At the PET-OMat-S (machine-learned potential) level, a neutral vanadium vacancy defect in VHf₂S₄Se₂ [P3̄m1] (36-atom cell, from the pure elements) (remark: doubtful: it includes the strain energy of another functional's geometry) shows an E_form of 3.5 eV.
At the WC level, Hf₂CN₄ [P3̄m1] shows a computed lowest direct bandgap of 2.654 eV.
At the WC level, Zn₅Pd₆Mg [Cmmm] shows an average DOS within approximately ±0.4 eV of the Fermi level of 0.258 states/eV per atom.
According to r²SCAN, a chromium dopant on a molybdenum site in Mo₂WZrS₈ [P6̄m2] (1 in 6) (remark: doubtful: it includes the strain energy of another functional's geometry) has a substitution energy E_sub of 1.4 eV.
According to BEEF-vdW, CuPd₂Mg [P4/mmm] has an average DOS within approximately ±0.4 eV of the Fermi level of 0.263 states/eV per atom.
According to optB88-vdW, a neutral selenium vacancy defect (next to 1 Ag) in AgLaCaSe₃ [P2₁/m] (24-atom cell, from the pure elements) has an E_form of 3.2 eV.
At the GGA-PBEsol level, IrV₂C [P6₃/mmc] shows a cell volume per atom of 11 Å3/atom.
At the r2SCAN+D3(BJ) level, Cu₂Au₃ [Fmmm] shows a cell volume per atom of 15 Å3/atom.